First-principles data

With r²SCAN, we obtain for tetragonal Ni3Cu (P4/mmm) a volume of 10.7 Å³/atom.
With r²SCAN, we obtain for orthorhombic Ti3NiAl6 (Amm2) a volume of 15.2 Å³/atom.
Calculations on TaTi3V6Cu2 (R3m) with HSE yield a volume of 14.3 Å³/atom.
With PET-MAD-S 1.6 (machine-learned potential), we obtain for YSc2Hf3N6 (C2/m) a volume of 12.0 Å³/atom.
Calculations on NbMoAs2 (Pc) with HSE yield a volume of 16.5 Å³/atom.
With r²SCAN, we obtain for Ca3AuIn3Ge2 (P-62m) a volume of 23.5 Å³/atom.
With GGA-PBEsol, we obtain for triclinic Sb2Te2SeS (P-1) a volume of 28.6 Å³/atom.
With GGA-PBEsol, we obtain for orthorhombic La5FeAg2 (Pbam) a volume of 28.2 Å³/atom.
With GFN1-xTB (tight binding), we obtain for tetragonal ordered Sn0.125Ge0.25Si0.625 (P-42m) a volume of 23.6 Å³/atom.
Calculations on orthorhombic La2YAg6Al6 (Fmmm) with GGA-PBEsol yield a volume of 20.5 Å³/atom.
With r²SCAN+rVV10, we obtain for monoclinic Pb5CdS6 (C2/m) a volume of 25.2 Å³/atom.
Calculations on monoclinic Sr2YScAu4Zn4 (C2/m) with SOGGA11 yield a volume of 23.8 Å³/atom.
Calculations on monoclinic NbSnPb (Cc) with GGA-PBEsol yield a volume of 22.8 Å³/atom.
With SOGGA, we obtain for tetragonal Ti2Mn2Co2SnGe (P-4m2) a volume of 12.6 Å³/atom.
Calculations on SrNiGe3 (I4mm) with r²SCAN+rVV10 yield a volume of 18.8 Å³/atom.
Calculations on monoclinic InSbS2 (Cm) with LDA yield a volume of 23.9 Å³/atom.
Calculations on Al2AsBi (I-42d) with GGA-PBEsol yield a volume of 27.0 Å³/atom.
With HISS, we obtain for monoclinic GaAl3AsP2Bi (Cm) a volume of 23.3 Å³/atom.
Calculations on Mg3Hf2TiN6 (C2/m) with MACE-MPA-0 (machine-learned potential) yield a volume of 10.8 Å³/atom.
Calculations on CoNi2Cu2 (C2) with GGA-PBEsol yield a volume of 10.7 Å³/atom.
Calculations on LaPt4In (F-43m) with r²SCAN+rVV10 yield a volume of 18.8 Å³/atom.
Calculations on tetragonal Sc3BC3 (P4/mmm) with r²SCAN+rVV10 yield a volume of 12.2 Å³/atom.
Calculations on MgRuGa (Amm2) with r²SCAN yield a volume of 14.8 Å³/atom.
With r²SCAN, we obtain for rhombohedral Pt2NiIn4 (R-3m) a volume of 20.4 Å³/atom.